First-principles data

- quartz (SiO2) (P3221, #154), point defect N_O, charge 0, spin 1/2, about C1 symmetry, nucleus: O with 2 Si at 1.61 Å, 2.66 Å from the atom with the most spin: PBEsol on HSE06 geometries Fermi contact hyperfine coupling a_iso of ¹⁷O -10.7 MHz, A_dip(¹⁷O) (A∥ = A_iso + 2A_dip) -7.03 MHz, electric quadrupole interaction constant eQV_zz/h of O-17 -4.80 MHz, net unpaired spin inside the atomic Voronoi polyhedron 0.041 electrons
- monoclinic HfO2 (P21/c), vacancy of O, charge -1, spin 1/2, on the O site with 4 Hf at a mean 2.20 Å, about C1 symmetry, nucleus: O with 3 Hf at 2.04 to 2.12 Å, 5.14 Å from the atom with the most spin: DFT-HSE06 Fermi contact hyperfine coupling a_iso of ¹⁷O -7.25 MHz, A_dip(¹⁷O) (A∥ = A_iso + 2A_dip) -0.64 MHz, electric quadrupole interaction constant eQV_zz/h of O-17 -0.91 MHz, asymmetry parameter of the electric-field-gradient (EFG) tensor 0.78, net unpaired spin inside the atomic Voronoi polyhedron 0.005 electrons, s contribution to the site's PAW-sphere spin magnetisation 0.001 electrons
- sapphire (Al2O3), point defect Y_Al, charge +1, spin 1/2, about C1 symmetry, nucleus: O with 3 Al at 1.88 to 1.99 Å, with the most spin: DD-PBE0 on HSE06 geometries Fermi contact hyperfine coupling a_iso of ¹⁷O -50.1 MHz, A_dip(¹⁷O) (A∥ = A_iso + 2A_dip) -112 MHz, electric quadrupole interaction constant eQV_zz/h of O-17 -12.2 MHz, net unpaired spin inside the atomic Voronoi polyhedron 0.699 electrons